transition-state theory on optB88-vdW//r²SCAN+rVV10 gives HfCl4 adsorbed on a full inhibitor layer of (dimethylamino)dimethyl(3,3,3-trifluoropropyl)silane (bound by SiMe2(C2H4CF3)(NMe2) → SiC7H15NF3* + ½ H2; 1.9 per nm²), less one molecule per cell, on Ru(0001) (clean surface) (1.57 nm² cell) (remark: not checked against measurements; with estimated vibrations) an activation energy of non-dissociative desorption at 250 °C (Arrhenius) of 2.68 eV, a log10(k_des/s⁻¹) for molecular desorption at 150 °C of -14.3, a log10(k_des/s⁻¹) for molecular desorption at 250 °C of -8.2 and a log10(k_des/s⁻¹) for molecular desorption at 350 °C of -4.1.